Calculated properties

| Formula | Space group | System | Functional | Result |
|---|---|---|---|---|
| Ba2TlO3Br | P4/nmm | - | r²SCAN | harmonic mean of the directional hole effective masses 0.763 m0 |
| laitakarite (Bi4Se3) | R-3m | +3% biaxial strain in the (0001) plane | vdW-DF3-opt1 | lowest zone-center optical phonon frequency (negative if imaginary) 27.25 cm^-1 |